{"compound": "clean copper (100) surface", "system": "ordered monolayer of the amine C4H11N (R-NH2 → RNH2*, R = butyl), 4.51 molecules per nm², 2 per cell", "method": "BEEF-vdW on rev-vdW-DF2 geometries", "remark": "this kind of calculation missed its lab check; such changes were mostly too negative; not every molecule is bonded to the surface", "change in work function on coating [eV]": -1.72}
{"compound": "clean molybdenum (110) surface", "system": "ordered monolayer of the phosphonic acid C11H25O3P (R-PO(OH)2 → RPO3H* + ½ H2, R = undecyl), 3.58 molecules per nm², 1 per cell", "method": "BEEF-vdW on rev-vdW-DF2 geometries", "remark": "this kind of calculation missed its lab check; such changes were mostly too negative", "change in work function on coating [eV]": -1.83}
{"compound": "bare monoclinic HfO2(001)", "system": "ordered monolayer of the alcohol C18H38O (R-OH → RO* + H*, R = octadecyl, H* on a surface anion), 2.53 molecules per nm², 2 per cell", "method": "rev-vdW-DF2", "remark": "this kind of calculation missed its lab check; such changes were mostly too negative", "change in work function on coating (the step in the vacuum level, with no band bending) [eV]": -1.14}
{"compound": "OH-terminated α-Al2O3(0001) with a bridging OH density of 15.3 nm⁻²", "system": "ordered monolayer of the aminosilane C16H21NSi (O-H* + R-SiMe2(NMe2) → O-SiMe2R* + HNMe2, R = biphenyl-4-yl), 2.56 molecules per nm², 2 per cell", "method": "BEEF-vdW on rev-vdW-DF2 geometries", "remark": "this kind of calculation missed its lab check; such changes were mostly too negative", "change in work function on coating (the step in the vacuum level, with no band bending) [eV]": 0.39}
{"compound": "clean tungsten (110) surface", "system": "ordered monolayer of the amine C6H7N (R-NH2 → RNH2*, R = phenyl), 3.54 molecules per nm², 1 per cell", "method": "rev-vdW-DF2", "remark": "this kind of calculation missed its lab check; such changes were mostly too negative", "change in work function on coating [eV]": -2.09}
{"compound": "bare anatase TiO2(101)", "system": "ordered monolayer of the alcohol C4H10O (R-OH → RO* + H*, R = butyl, H* on a surface anion), 2.58 molecules per nm², 1 per cell", "method": "optB88-vdW on rev-vdW-DF2 geometries", "remark": "this kind of calculation missed its lab check; such changes were mostly too negative; protons moved, so the layer isn't quite the equation's product", "change in work function on coating (the step in the vacuum level, with no band bending) [eV]": -1.87}
{"compound": "bare Ru(0001)", "system": "ordered monolayer of the sulfonic acid C8H18O3S (R-SO3H → RSO3* + ½ H2, R = octyl), 4.54 molecules per nm², 2 per cell", "method": "optB88-vdW on rev-vdW-DF2 geometries", "remark": "this kind of calculation missed its lab check; such changes were mostly too negative; noisy by about 0.05 eV", "change in work function on coating [eV]": -2.98}